First-principles data

Q: What does r2SCAN give for Sc2WN4 (scandium tungsten nitride) in I4/mmm?
A: The formation energy per atom is -1.3 eV/atom.

Q: What does r2SCAN give for Cu6ZnSn in P21/m?
A: The formation energy per atom is 0.0 eV/atom.

Q: What does r2SCAN+U give for Sr4NiO5 (strontium nickel oxide) in I-4?
A: The formation energy per atom is -2.6 eV/atom.

Q: What does r2SCAN+rVV10 give for SmPtGeBr7 in P-1?
A: The formation energy per atom is -1.1 eV/atom.

Q: What does r2SCAN give for NaLiCuOF2 in P1?
A: The formation energy per atom is -2.2 eV/atom.

Q: What does r2SCAN+rVV10 give for AgZn2GaS4 (silver zinc gallium sulfide) in Pmn21?
A: The formation energy per atom is -0.8 eV/atom.

Task: estimate the r2SCAN result for Y2MoO5 (yttrium molybdenum oxide) in P2/m.
Answer: formation energy per atom -3.2 eV/atom

Task: estimate the r2SCAN+U result for MgAl4V3O4(BO3)4 in Pm.
Answer: formation energy per atom -2.9 eV/atom

Q: What does optB88-vdW give for Sb2Te3 in Pnma?
A: The formation energy per atom is -0.1 eV/atom.
In experiments on Sb2Te3 (R-3m), the formation enthalpy is -13.9 kcal/mol (298 K, EMF).

Q: What does r2SCAN give for Ag2OF in Cmme?
A: The formation energy per atom is -0.6 eV/atom.

Q: What does r2SCAN give for VH (vanadium hydride) in I-4m2?
A: The formation energy per atom is -0.3 eV/atom.

Task: estimate the r2SCAN result for BaAu3GaS4 (barium gold gallium sulfide) in C2/m.
Answer: formation energy per atom -0.8 eV/atom